First-principles data

monoclinic HfO2 (space group P21/c), C-Nb pair (C_{O}–Nb_{Hf}), charge -2, spin 1/2, on the O site with 4 Hf at a mean 2.20 Å, about C1 symmetry, nucleus: O with 2 Hf at 2.03 to 2.09 Å and 1 Nb at 2.10 Å, 2.1 Å from the atom with the most spin
functional: DD-PBE0 on HSE06 geometries
remark: the sign means little, as η is near 1
¹⁷O nuclear quadrupole coupling e²Qq/h: -1.48 MHz

ZrHfO4 (space group Pc), F-Sc pair (F_{O}–Sc_{Hf}), polar orthorhombic phase, Hf and Zr in alternate (001) planes, charge -1, spin 1/2, on the O site with 2 Hf and 1 Zr at a mean 2.11 Å, about C1 symmetry, nucleus: O with 2 Hf at 2.03 to 2.16 Å and 1 Zr at 2.12 Å, 3.51 Å from the atom with the most spin
functional: r2SCAN on HSE06 geometries
¹⁷O nuclear quadrupole coupling e²Qq/h: 1.56 MHz
N↑ − N↓ in the atom's Voronoi cell: 0.050 electrons

sapphire (Al2O3), Al-site Au, charge 0, spin 1, about C3 symmetry, nucleus: O with 3 Al at 1.82 to 1.95 Å and 1 Au at 2.06 Å, 2.06 Å from the atom with the most spin, mean of 3 alike
functional: r2SCAN on HSE06 geometries
¹⁷O nuclear quadrupole coupling e²Qq/h: -3.68 MHz
N↑ − N↓ in the atom's Voronoi cell: 0.160 electrons

monoclinic ZrO2 (space group P21/c), Hf on Zr's site next to Si on Zr's site, charge -1, spin 1/2, about C1 symmetry, nucleus: O with 3 Zr at 2.08 to 2.18 Å, 2.69 Å from the atom with the most spin
functional: r2SCAN on HSE06 geometries
¹⁷O nuclear quadrupole coupling e²Qq/h: 0.81 MHz
N↑ − N↓ in the atom's Voronoi cell: 0.036 electrons